Simulation summary

Crystal & Symmetry & Case & Theory & Result & experiment \\
\hline
D019 Mn$_{3}$Ge & - & (0001) surface plane & DFT (r2SCAN) & surface energy 1.26 J/m2 & - \\
NdBiO$_{2}$Cl$_{2}$ & P4/nmm & temperature: 300 & HSE06+D3 & lattice thermal conductivity in its best direction at 300 K by the Boltzmann equation in HSE06 3.69 W/(m K); mean lattice thermal conductivity with one isotope of each element at 300 K by the Boltzmann equation in HSE06 2.82 W/(m K); share of the heat-carrying phonons' scattering that is by four-phonon collisions at 300 K by the Boltzmann equation in HSE06 12.0 %; free path beyond which half of the heat is carried at 300 K by the Boltzmann equation in HSE06 7.5 nm; lattice thermal conductivity along a at 300 K by the Boltzmann equation in HSE06 3.69 W/(m K); lattice thermal conductivity along b at 300 K by the Boltzmann equation in HSE06 3.69 W/(m K) & - \\
ScGa(BO3)2 & R-3 & - & Boltzmann equation in r2SCAN & share of the lattice thermal conductivity that is tunnelling between modes at 300 K by the Boltzmann equation in r2SCAN 2.40 %; ratio of the best direction's lattice thermal conductivity to the worst's at 300 K by the Boltzmann equation in r2SCAN 1.19; lattice thermal conductivity in its worst direction at 300 K by the Boltzmann equation in r2SCAN 12.77 W/(m K); mean width of the phonons, as a share of their frequency, at 300 K by the Boltzmann equation in r2SCAN 1.14 %; mean lattice thermal conductivity at 300 K by the Boltzmann equation in r2SCAN 14.39 W/(m K) & - \\
As$_{2}$Te$_{3}$ & Pnma & - & HSE06+D3 & formation energy 0.05 eV/atom & As2Te3 (C2/m): formation enthalpy = -37.656 kJ/mol (298.15 K) \\